Calculated properties

Cr1 Se5 Ta3 Te3, 2D sheet
functional: DFT (r2SCAN)
remark: doubtful: it includes the strain energy of another functional's geometry
ΔE_mix vs. isostructural 2D Ta3CrSe8 and 2D Ta3CrTe8: 41.85 meV/atom